First-principles data

methylated amorphous SiO2 (a model of SiOCH), with 2.8 Si-CH3 and 1.4 OH per nm², reaction O-H* + Ru(cymene)(chd) → O-Ru(cymene)(chd·H)* (Ru(cymene)(chd) = (1,3-cyclohexadiene)(p-cymene)ruthenium) at a full inhibitor layer of (dimethylamino)trimethylsilane (bound by SiMe3(NMe2) + H* → SiC3H9* + C2H7N; 0.7 per nm²), 1.45 nm² cell, gas at 10 Pa
functional: transition-state theory on HSE06-D3(BJ)//r2SCAN+rVV10
remark: not checked against measurements; from a constrained structure, not a true saddle; one patch of a glass that a learned potential made; the slab may have a lower form; with estimated vibrations
Arrhenius activation energy of the reaction from the adsorbed state (250 °C): 1.80 eV
log10 of the rate constant of the reaction from the adsorbed state in s⁻¹ (250 °C): -5.5
log10 of the reverse rate constant in s⁻¹ (250 °C): 1.0
log10 of the forward rate per site in s⁻¹, ignoring the reverse reaction (250 °C): -12.8